Computed values

| crystal | space group | case | method | result |
|---|---|---|---|---|
| Bi | - | (11-20)-oriented film, approx. thickness 9 Å, Sn instead of the outermost Bi | DFT (PBEsol) | average nearest-neighbor distance ⟨d_NN⟩ 3.046 Å; vertical distance between the top and bottom atoms 6.443 Å; shortest interatomic distance between a substituted site and the remainder of the film 3.046 Å |
| (001) BiO4P surface | Cmcm | 14.4-Å-thick slab | DFT (PBEsol) | average nearest-neighbor distance ⟨d_NN⟩ 1.678 Å; film thickness measured between the outermost atomic centers 13.16 Å; smallest interatomic separation 1.537 Å |
| (010) AsGa3P2 surface | Imm2 | 5.9-Å-thick slab | DFT (PBE) | average nearest-neighbor distance ⟨d_NN⟩ 2.388 Å; film thickness measured between the outermost atomic centers 4.361 Å; smallest interatomic separation 2.357 Å |
| (10-10) hcp Cd surface | - | 7.6-Å-thick slab | DFT (PBEsol) | average nearest-neighbor distance ⟨d_NN⟩ 2.926 Å; film thickness measured between the outermost atomic centers 5.431 Å; smallest interatomic separation 2.926 Å |
| ZrVNi4 | C2/m | (100) surface, 7.8 Å film | DFT (PBEsol) | average nearest-neighbor distance ⟨d_NN⟩ 2.455 Å; film thickness measured between the outermost atomic centers 6.274 Å; smallest interatomic separation 2.402 Å |
| (010) GeNi2Si surface | P2_1/m | 5.1-Å-thick slab | DFT (PBE) | average nearest-neighbor distance ⟨d_NN⟩ 2.282 Å; film thickness measured between the outermost atomic centers 3.434 Å; smallest interatomic separation 2.253 Å |
| (100) O4SiSn surface | P-42_1m | 4.5-Å-thick slab | DFT (PBE) | average nearest-neighbor distance ⟨d_NN⟩ 1.700 Å; film thickness measured between the outermost atomic centers 4.055 Å; smallest interatomic separation 1.639 Å |
| (010) monoclinic LaNbO4 surface | - | 11.4-Å-thick slab | DFT (PBEsol) | average nearest-neighbor distance ⟨d_NN⟩ 1.949 Å; film thickness measured between the outermost atomic centers 10.47 Å; smallest interatomic separation 1.825 Å |
| CoPdNi2 | C2/m | (010) surface, 6.5 Å film | DFT (PBE) | average nearest-neighbor distance ⟨d_NN⟩ 2.433 Å; film thickness measured between the outermost atomic centers 5.310 Å; smallest interatomic separation 2.399 Å |
| stishovite (O2Si) | - | (100) surface plane, 8.4-Å-thick slab | r2SCAN meta-GGA | average nearest-neighbor distance ⟨d_NN⟩ 1.728 Å; film thickness measured between the outermost atomic centers 8.058 Å; smallest interatomic separation 1.683 Å |
| Sn | - | (111)-oriented film, approx. thickness 8 Å, Ag instead of the outermost Sn | DFT (PBEsol) | average nearest-neighbor distance ⟨d_NN⟩ 2.863 Å; vertical distance between the top and bottom atoms 4.228 Å; shortest interatomic distance between a substituted site and the remainder of the film 2.863 Å |
| FeGa3 | P42/mnm | (001) surface, 9.7 Å film | DFT (PBEsol) | average nearest-neighbor distance ⟨d_NN⟩ 2.390 Å; film thickness measured between the outermost atomic centers 9.604 Å; smallest interatomic separation 2.309 Å |
| Fe3Sn | Fm-3m | (110) surface, 8.4 Å film | DFT (PBEsol) | average nearest-neighbor distance ⟨d_NN⟩ 2.479 Å; film thickness measured between the outermost atomic centers 7.241 Å; smallest interatomic separation 2.381 Å |
| (001) Hg2Mg surface | C2/m | 20.3-Å-thick slab | DFT (PBEsol) | average nearest-neighbor distance ⟨d_NN⟩ 2.929 Å; film thickness measured between the outermost atomic centers 18.85 Å; smallest interatomic separation 2.866 Å |
| HfTi | C2 | (100) surface, 14.4 Å film | DFT (PBEsol) | average nearest-neighbor distance ⟨d_NN⟩ 2.816 Å; film thickness measured between the outermost atomic centers 13.07 Å; smallest interatomic separation 2.697 Å |
| (110) B4RuZn surface | Pmm2 | 9.8-Å-thick slab | DFT (PBE) | average nearest-neighbor distance ⟨d_NN⟩ 1.826 Å; film thickness measured between the outermost atomic centers 8.088 Å; smallest interatomic separation 1.621 Å |
| HfTiO4 | P-421m | (100) surface, 7.1 Å film | DFT (PBEsol) | average nearest-neighbor distance ⟨d_NN⟩ 1.906 Å; film thickness measured between the outermost atomic centers 6.707 Å; smallest interatomic separation 1.804 Å |
| (010) O5Ta2 surface | Pmmn | 6.5-Å-thick slab | DFT (PBEsol) | average nearest-neighbor distance ⟨d_NN⟩ 1.924 Å; film thickness measured between the outermost atomic centers 4.528 Å; smallest interatomic separation 1.875 Å |
| TaNbAsP | Imm2 | (100) surface, 5.0 Å film | DFT (PBEsol) | average nearest-neighbor distance ⟨d_NN⟩ 2.475 Å; film thickness measured between the outermost atomic centers 3.694 Å; smallest interatomic separation 2.363 Å |
| Fe2LaP2 | - | (101)-oriented film, thickness t ≈ 7 Å (ordered-cell indices), N substitution at the outermost P sites | DFT (PBEsol) | average nearest-neighbor distance ⟨d_NN⟩ 2.070 Å; vertical distance between the top and bottom atoms 5.074 Å; shortest interatomic distance between a substituted site and the remainder of the film 1.823 Å |
| (11-20) MgTe2Zn surface | P3m1 | 11.2-Å-thick slab | DFT (PBE) | average nearest-neighbor distance ⟨d_NN⟩ 2.682 Å; film thickness measured between the outermost atomic centers 9.520 Å; smallest interatomic separation 2.599 Å |
| (110) CoFe2Rh surface | Fm-3m | 6.1-Å-thick slab | DFT (PBEsol) | average nearest-neighbor distance ⟨d_NN⟩ 2.461 Å; film thickness measured between the outermost atomic centers 4.171 Å; smallest interatomic separation 2.397 Å |
| (010) Al2In2N3P surface | Cm | 5.3-Å-thick slab | DFT (PBEsol) | average nearest-neighbor distance ⟨d_NN⟩ 1.967 Å; film thickness measured between the outermost atomic centers 4.348 Å; smallest interatomic separation 1.796 Å |
| (111) Ag3Hg surface | Pm-3m | 4.7-Å-thick slab | DFT-LDA | average nearest-neighbor distance ⟨d_NN⟩ 2.844 Å; film thickness measured between the outermost atomic centers 2.595 Å; smallest interatomic separation 2.830 Å |